With DFT (r2SCAN), we obtain for monoclinic palladium bismuth selenide (Pd8Bi2Se) in C2/m a volume-specific absorption cross-section σ_abs/V of a small sphere in H₂O (400–700 nm) of 16 μm²/μm³ and a volume-specific absorption cross-section σ_abs/V of a small sphere in H₂O (700–1350 nm) of 5.0 μm²/μm³.

With DFT (r2SCAN), we obtain for hexagonal magnesium hafnium tin carbide (MgHf4SnC2) in P-6m2 a volume-specific absorption cross-section σ_abs/V of a small sphere in H₂O (400–700 nm) of 19 μm²/μm³ and a volume-specific absorption cross-section σ_abs/V of a small sphere in H₂O (700–1350 nm) of 6.1 μm²/μm³.

With DFT (r2SCAN), we obtain for Sr5Pt2Au in I4/mcm a volume-specific absorption cross-section σ_abs/V of a small sphere in H₂O (400–700 nm) of 35 μm²/μm³ and a volume-specific absorption cross-section σ_abs/V of a small sphere in H₂O (700–1350 nm) of 7.1 μm²/μm³.

Calculations on CrRh2Ir in P4/mmm with DFT (r2SCAN) yield a volume-specific absorption cross-section σ_abs/V of a small sphere in H₂O (400–700 nm) of 9.1 μm²/μm³ and a volume-specific absorption cross-section σ_abs/V of a small sphere in H₂O (700–1350 nm) of 2.2 μm²/μm³.

Calculations on trigonal Mg2Rh3Bi intermetallic in P-3m1 with DFT (r2SCAN) yield a volume-specific absorption cross-section σ_abs/V of a small sphere in H₂O (400–700 nm) of 17 μm²/μm³ and a volume-specific absorption cross-section σ_abs/V of a small sphere in H₂O (700–1350 nm) of 5.5 μm²/μm³.

With DFT (r2SCAN), we obtain for cubic terbium(III) hydride (TbH3) in Fm-3m a volume-specific absorption cross-section σ_abs/V of a small sphere in H₂O (400–700 nm) of 13 μm²/μm³ and a volume-specific absorption cross-section σ_abs/V of a small sphere in H₂O (700–1350 nm) of 3.5 μm²/μm³.

Calculations on tetragonal zirconium rhodium platinum boride (Zr2Rh4Pt2B) in I4/mmm with DFT (r2SCAN) yield a volume-specific absorption cross-section σ_abs/V of a small sphere in H₂O (400–700 nm) of 7.6 μm²/μm³ and a volume-specific absorption cross-section σ_abs/V of a small sphere in H₂O (700–1350 nm) of 3.0 μm²/μm³.

Calculations on hexagonal Ba2RhCu intermetallic in P63/mmc with r2SCAN+rVV10 yield a volume-specific absorption cross-section σ_abs/V of a small sphere in H₂O (400–700 nm) of 20 μm²/μm³ and a volume-specific absorption cross-section σ_abs/V of a small sphere in H₂O (700–1350 nm) of 9.6 μm²/μm³.

With DFT (r2SCAN), we obtain for CuGa5 in I4/mcm a volume-specific absorption cross-section σ_abs/V of a small sphere in H₂O (400–700 nm) of 4.6 μm²/μm³ and a volume-specific absorption cross-section σ_abs/V of a small sphere in H₂O (700–1350 nm) of 1.5 μm²/μm³.

With DFT (r2SCAN), we obtain for Ba2Cd3In in Cm a volume-specific absorption cross-section σ_abs/V of a small sphere in H₂O (400–700 nm) of 21 μm²/μm³ and a volume-specific absorption cross-section σ_abs/V of a small sphere in H₂O (700–1350 nm) of 5.9 μm²/μm³.

With DFT (r2SCAN), we obtain for orthorhombic lanthanum iridium germanide (La3Ir4Ge4) in Immm a volume-specific absorption cross-section σ_abs/V of a small sphere in H₂O (400–700 nm) of 15 μm²/μm³ and a volume-specific absorption cross-section σ_abs/V of a small sphere in H₂O (700–1350 nm) of 5.6 μm²/μm³.

Calculations on tetragonal Ir4PtIn5 intermetallic in P4/mmm with DFT (r2SCAN) yield a volume-specific absorption cross-section σ_abs/V of a small sphere in H₂O (400–700 nm) of 18 μm²/μm³ and a volume-specific absorption cross-section σ_abs/V of a small sphere in H₂O (700–1350 nm) of 6.7 μm²/μm³.

Calculations on orthorhombic Ni2Cu2Zn7 intermetallic in Imm2 with DFT (r2SCAN) yield a volume-specific absorption cross-section σ_abs/V of a small sphere in H₂O (400–700 nm) of 17 μm²/μm³ and a volume-specific absorption cross-section σ_abs/V of a small sphere in H₂O (700–1350 nm) of 3.5 μm²/μm³.

With DFT (r2SCAN), we obtain for CaAu2Ga in Pnma a volume-specific absorption cross-section σ_abs/V of a small sphere in H₂O (400–700 nm) of 17 μm²/μm³ and a volume-specific absorption cross-section σ_abs/V of a small sphere in H₂O (700–1350 nm) of 4.8 μm²/μm³.

Calculations on monoclinic YPd4Sn intermetallic in C2/m with DFT (r2SCAN) yield a volume-specific absorption cross-section σ_abs/V of a small sphere in H₂O (400–700 nm) of 20 μm²/μm³ and a volume-specific absorption cross-section σ_abs/V of a small sphere in H₂O (700–1350 nm) of 5.8 μm²/μm³.

With DFT (r2SCAN), we obtain for tetragonal Ag3Zn4 intermetallic in I4/mmm a volume-specific absorption cross-section σ_abs/V of a small sphere in H₂O (400–700 nm) of 14 μm²/μm³ and a volume-specific absorption cross-section σ_abs/V of a small sphere in H₂O (700–1350 nm) of 2.4 μm²/μm³.

Calculations on orthorhombic SrZnAl intermetallic in Pnma with DFT (r2SCAN) yield a volume-specific absorption cross-section σ_abs/V of a small sphere in H₂O (400–700 nm) of 17 μm²/μm³ and a volume-specific absorption cross-section σ_abs/V of a small sphere in H₂O (700–1350 nm) of 5.3 μm²/μm³.

With DFT (r2SCAN), we obtain for Ag2Au8Zn3 in Cmmm a volume-specific absorption cross-section σ_abs/V of a small sphere in H₂O (400–700 nm) of 26 μm²/μm³ and a volume-specific absorption cross-section σ_abs/V of a small sphere in H₂O (700–1350 nm) of 2.4 μm²/μm³.

With DFT (r2SCAN), we obtain for tetragonal VNi3Zn2 intermetallic in P4/mmm a volume-specific absorption cross-section σ_abs/V of a small sphere in H₂O (400–700 nm) of 15 μm²/μm³ and a volume-specific absorption cross-section σ_abs/V of a small sphere in H₂O (700–1350 nm) of 4.3 μm²/μm³.

With DFT (r2SCAN), we obtain for rhombohedral gadolinium metal (Gd) in R-3m a volume-specific absorption cross-section σ_abs/V of a small sphere in H₂O (400–700 nm) of 20 μm²/μm³ and a volume-specific absorption cross-section σ_abs/V of a small sphere in H₂O (700–1350 nm) of 5.8 μm²/μm³.

Calculations on orthorhombic iron cobalt boride (FeCoB2) in Pmn21 with DFT (r2SCAN) yield a volume-specific absorption cross-section σ_abs/V of a small sphere in H₂O (400–700 nm) of 16 μm²/μm³ and a volume-specific absorption cross-section σ_abs/V of a small sphere in H₂O (700–1350 nm) of 3.9 μm²/μm³.

With DFT (r2SCAN), we obtain for tetragonal yttrium scandium zinc carbide (Y2ScZnC) in P4/mmm a volume-specific absorption cross-section σ_abs/V of a small sphere in H₂O (400–700 nm) of 15 μm²/μm³ and a volume-specific absorption cross-section σ_abs/V of a small sphere in H₂O (700–1350 nm) of 6.6 μm²/μm³.

Calculations on cubic PdIn2 intermetallic in Fm-3m with DFT (r2SCAN) yield a volume-specific absorption cross-section σ_abs/V of a small sphere in H₂O (400–700 nm) of 19 μm²/μm³ and a volume-specific absorption cross-section σ_abs/V of a small sphere in H₂O (700–1350 nm) of 2.2 μm²/μm³.

With DFT (r2SCAN), we obtain for BaAg2GaS4 in I222 a volume-specific absorption cross-section σ_abs/V of a small sphere in H₂O (400–700 nm) of 4.5 μm²/μm³ and a volume-specific absorption cross-section σ_abs/V of a small sphere in H₂O (700–1350 nm) of 8.9 μm²/μm³.

Calculations on NiRu2Al3 in Cmmm with DFT (r2SCAN) yield a volume-specific absorption cross-section σ_abs/V of a small sphere in H₂O (400–700 nm) of 18 μm²/μm³ and a volume-specific absorption cross-section σ_abs/V of a small sphere in H₂O (700–1350 nm) of 7.4 μm²/μm³.

With DFT (r2SCAN), we obtain for orthorhombic ZrTaGa2 intermetallic in Pnma a volume-specific absorption cross-section σ_abs/V of a small sphere in H₂O (400–700 nm) of 13 μm²/μm³ and a volume-specific absorption cross-section σ_abs/V of a small sphere in H₂O (700–1350 nm) of 5.0 μm²/μm³.

Calculations on cubic strontium calcium tantalum oxide (Sr4CaTa3O12) in Im-3m with DFT (r2SCAN) yield a volume-specific absorption cross-section σ_abs/V of a small sphere in H₂O (400–700 nm) of 1.4 μm²/μm³ and a volume-specific absorption cross-section σ_abs/V of a small sphere in H₂O (700–1350 nm) of 3.8 μm²/μm³.

Calculations on β-PbO2 in P42/mnm with DFT (r2SCAN) yield a volume-specific absorption cross-section σ_abs/V of a small sphere in H₂O (400–700 nm) of 7.6 μm²/μm³ and a volume-specific absorption cross-section σ_abs/V of a small sphere in H₂O (700–1350 nm) of 4.1 μm²/μm³.

Calculations on orthorhombic VCr intermetallic in Imma with DFT (r2SCAN) yield a volume-specific absorption cross-section σ_abs/V of a small sphere in H₂O (400–700 nm) of 7.3 μm²/μm³ and a volume-specific absorption cross-section σ_abs/V of a small sphere in H₂O (700–1350 nm) of 5.8 μm²/μm³.

Calculations on CaSc3Pd8 in R3m with DFT (r2SCAN) yield a volume-specific absorption cross-section σ_abs/V of a small sphere in H₂O (400–700 nm) of 15 μm²/μm³ and a volume-specific absorption cross-section σ_abs/V of a small sphere in H₂O (700–1350 nm) of 4.9 μm²/μm³.

With DFT (r2SCAN), we obtain for Zr5Sn3Si in P63/mcm a volume-specific absorption cross-section σ_abs/V of a small sphere in H₂O (400–700 nm) of 14 μm²/μm³ and a volume-specific absorption cross-section σ_abs/V of a small sphere in H₂O (700–1350 nm) of 5.0 μm²/μm³.

Calculations on monoclinic Ti4RhIr intermetallic in C2/m with DFT (r2SCAN) yield a volume-specific absorption cross-section σ_abs/V of a small sphere in H₂O (400–700 nm) of 11 μm²/μm³ and a volume-specific absorption cross-section σ_abs/V of a small sphere in H₂O (700–1350 nm) of 3.7 μm²/μm³.